Computed values

## rhombohedral perovskite LAO, nearest-neighbor N_{O}–Si_{Al} pair, charge state +1, C1 symmetry
PBEsol at r2SCAN's lattice results
mean distance from Si to 5 O neighbours (for the defect's Si): 1.825 Å
bond length N-Si (at the defect): 1.833 Å